First-principles data

## Co$_{3}$Ag$_{3}$SeS$_{5}$ (space group Cm)
LDA results
remark: doubtful: it includes the strain energy of another functional's geometry
energy relative to the composition-weighted average of AgCoS$_{2}$ and AgCoSe$_{2}$ in their R$\bar{3}$m forms: 5.588 meV per atom

## Ag3Co3Se5S (space group Cm)
MACE-MPA-0+D3(BJ) (machine-learned potential) results
remark: doubtful: the cell and its end members may not have kept one structure
energy relative to the composition-weighted average of AgCoS$_{2}$ and AgCoSe$_{2}$ in their R$\bar{3}$m forms: 2.645 meV per atom